DFT results

Compound & Space group & Functional & Result \\
\hline
ErTmO2Se & P21/m & r2SCAN meta-GGA & Er 5d PDOS per atom integrated over occupied states 1.4; centroid of the occupied Er 5d PDOS (E_VBM = 0) -3.42 eV; Tm 5d PDOS per atom integrated over occupied states 1.4; centroid of the occupied Tm 5d PDOS (E_VBM = 0) -3.36 eV; O 2p PDOS per atom integrated over occupied states 4.9; centroid of the occupied O 2p PDOS (E_VBM = 0) -3.27 eV \\
Na₂NbS₃ & #2 & r2SCAN meta-GGA & Nb 4d PDOS per atom integrated over occupied states 3.8; S 3p PDOS per atom integrated over occupied states 4.8; centroid of the occupied S 3p PDOS (E_VBM = 0) -2.96 eV \\
VCo₂Pd & #166 & r2SCAN meta-GGA & V 3d PDOS per atom integrated over occupied states 3.9; centre of gravity of the occupied V 3d states with respect to the Fermi energy -2.51 eV; Co 3d PDOS per atom integrated over occupied states 7.8; centre of gravity of the occupied Co 3d states with respect to the Fermi energy -2.50 eV; Pd 4d PDOS per atom integrated over occupied states 9.2; centre of gravity of the occupied Pd 4d states with respect to the Fermi energy -4.10 eV \\
MnSnS₂ & #166 & r2SCAN meta-GGA & Mn 3d PDOS per atom integrated over occupied states 5.2; centre of gravity of the occupied Mn 3d states with respect to the Fermi energy -3.77 eV; Sn 5s PDOS per atom integrated over occupied states 1.7; centre of gravity of the occupied Sn 5s states with respect to the Fermi energy -6.49 eV; Sn 5p PDOS per atom integrated over occupied states 2.1; S 3p PDOS per atom integrated over occupied states 4.7 \\
Pt2CuZn & Fm-3m & r2SCAN meta-GGA & Pt 5d PDOS per atom integrated over occupied states 9.3; centre of gravity of the occupied Pt 5d states with respect to the Fermi energy -3.16 eV; Cu 3d PDOS per atom integrated over occupied states 9.8; centre of gravity of the occupied Cu 3d states with respect to the Fermi energy -2.37 eV; Zn 3d PDOS per atom integrated over occupied states 10; centre of gravity of the occupied Zn 3d states with respect to the Fermi energy -7.22 eV \\
Y₂AgAuSe₄ & #187 & r2SCAN+rVV10 & Ag 4d PDOS per atom integrated over occupied states 9.8; centroid of the occupied Ag 4d PDOS (E_VBM = 0) -3.37 eV; Y 4d PDOS per atom integrated over occupied states 1.7; Au 5d PDOS per atom integrated over occupied states 9.6; centroid of the occupied Au 5d PDOS (E_VBM = 0) -2.40 eV; Se 4p PDOS per atom integrated over occupied states 4.8 \\
Na₃Pa₂NbN₆ & #12 & r2SCAN meta-GGA & N 2p PDOS per atom integrated over occupied states 4.0; centroid of the occupied N 2p PDOS (E_VBM = 0) -1.98 eV \\
Li₄GeO₄ & #63 & r2SCAN meta-GGA & Ge 4s PDOS per atom integrated over occupied states 0.5; centroid of the occupied Ge 4s PDOS (E_VBM = 0) -6.05 eV; Ge 4p PDOS per atom integrated over occupied states 1.0; centroid of the occupied Ge 4p PDOS (E_VBM = 0) -3.26 eV; O 2p PDOS per atom integrated over occupied states 5.2; centroid of the occupied O 2p PDOS (E_VBM = 0) -1.58 eV \\
Y₅Co₄Si₁₀ & #127 & r2SCAN meta-GGA & Y 4d PDOS per atom integrated over occupied states 2.3; centre of gravity of the occupied Y 4d states with respect to the Fermi energy -2.87 eV; Co 3d PDOS per atom integrated over occupied states 8.0; centre of gravity of the occupied Co 3d states with respect to the Fermi energy -1.87 eV; Si 3p PDOS per atom integrated over occupied states 2.8; centre of gravity of the occupied Si 3p states with respect to the Fermi energy -3.30 eV \\
Mn₂Ni₃As & #166 & r2SCAN meta-GGA & As 4p PDOS per atom integrated over occupied states 3.9; centre of gravity of the occupied As 4p states with respect to the Fermi energy -5.55 eV \\
Rb₂K₆Hg₃O & #12 & r2SCAN meta-GGA & O 2p PDOS per atom integrated over occupied states 5.4; centre of gravity of the occupied O 2p states with respect to the Fermi energy -2.02 eV \\
Ti₂NiOsSb₂ & #122 & r2SCAN meta-GGA & Sb 5s PDOS per atom integrated over occupied states 1.5; centroid of the occupied Sb 5s PDOS (E_VBM = 0) -10.26 eV; Sb 5p PDOS per atom integrated over occupied states 3.7; centroid of the occupied Sb 5p PDOS (E_VBM = 0) -3.79 eV \\
NbSi & #19 & r2SCAN meta-GGA & Nb 4d PDOS per atom integrated over occupied states 4.4; centre of gravity of the occupied Nb 4d states with respect to the Fermi energy -2.41 eV; Si 3p PDOS per atom integrated over occupied states 2.7; centre of gravity of the occupied Si 3p states with respect to the Fermi energy -3.73 eV \\
Gd₂RuAl₃ & #194 & r2SCAN meta-GGA & Al 3p PDOS per atom integrated over occupied states 2.2; centre of gravity of the occupied Al 3p states with respect to the Fermi energy -2.74 eV \\
Ti₅As₂S & #55 & r2SCAN meta-GGA & Ti 3d PDOS per atom integrated over occupied states 3.1; centre of gravity of the occupied Ti 3d states with respect to the Fermi energy -2.01 eV; As 4s PDOS per atom integrated over occupied states 1.5; centre of gravity of the occupied As 4s states with respect to the Fermi energy -12.28 eV; As 4p PDOS per atom integrated over occupied states 3.9; centre of gravity of the occupied As 4p states with respect to the Fermi energy -4.36 eV \\
Zn2Ge3O8 & P4332 & r2SCAN meta-GGA & Zn 3d PDOS per atom integrated over occupied states 9.9; centroid of the occupied Zn 3d PDOS (E_VBM = 0) -3.86 eV; Ge 4s PDOS per atom integrated over occupied states 0.6; centroid of the occupied Ge 4s PDOS (E_VBM = 0) -7.49 eV; Ge 4p PDOS per atom integrated over occupied states 0.9; centroid of the occupied Ge 4p PDOS (E_VBM = 0) -4.35 eV \\
La₂Y₅Sc₂ & #2 & r2SCAN meta-GGA & La 5d PDOS per atom integrated over occupied states 2.7; centre of gravity of the occupied La 5d states with respect to the Fermi energy -1.02 eV; La 4f PDOS per atom integrated over occupied states 0.1; centre of gravity of the occupied La 4f states with respect to the Fermi energy -0.53 eV; Y 4d PDOS per atom integrated over occupied states 2.0; centre of gravity of the occupied Y 4d states with respect to the Fermi energy -0.93 eV \\
ScMgCuGa & #216 & r2SCAN meta-GGA & Ga 4p PDOS per atom integrated over occupied states 3.1; centre of gravity of the occupied Ga 4p states with respect to the Fermi energy -2.66 eV \\
MoP₂O₈ & #18 & r2SCAN+rVV10 & Mo 4d PDOS per atom integrated over occupied states 3.4; centroid of the occupied Mo 4d PDOS (E_VBM = 0) -3.40 eV; P 3p PDOS per atom integrated over occupied states 1.1; centroid of the occupied P 3p PDOS (E_VBM = 0) -6.19 eV; O 2p PDOS per atom integrated over occupied states 4.8; centroid of the occupied O 2p PDOS (E_VBM = 0) -2.91 eV \\
CsCu₃TiS₄ & #11 & r2SCAN meta-GGA & S 3p PDOS per atom integrated over occupied states 4.9; centroid of the occupied S 3p PDOS (E_VBM = 0) -3.46 eV \\
Ta₄NiGa & #97 & r2SCAN meta-GGA & Ta 5d PDOS per atom integrated over occupied states 4.0; centre of gravity of the occupied Ta 5d states with respect to the Fermi energy -2.01 eV; Ni 3d PDOS per atom integrated over occupied states 8.7; centre of gravity of the occupied Ni 3d states with respect to the Fermi energy -2.52 eV; Ga 4s PDOS per atom integrated over occupied states 1.1; centre of gravity of the occupied Ga 4s states with respect to the Fermi energy -7.63 eV \\
CaLaCuAl₇ & #99 & r2SCAN meta-GGA & Al 3p PDOS per atom integrated over occupied states 2.3; centre of gravity of the occupied Al 3p states with respect to the Fermi energy -3.22 eV \\
BaVSi2O7 & I4/m & r2SCAN+U & O 2p PDOS per atom integrated over occupied states 5.1; centroid of the occupied O 2p PDOS (E_VBM = 0) -4.38 eV \\
Gd₃AcV₄O₁₆ & #21 & r2SCAN meta-GGA & Gd 5d PDOS per atom integrated over occupied states 1.1; centroid of the occupied Gd 5d PDOS (E_VBM = 0) -2.44 eV; Gd 4f PDOS per atom integrated over occupied states 7.1; centroid of the occupied Gd 4f PDOS (E_VBM = 0) -2.06 eV; Ac 6d PDOS per atom integrated over occupied states 1.0; centroid of the occupied Ac 6d PDOS (E_VBM = 0) -2.41 eV \\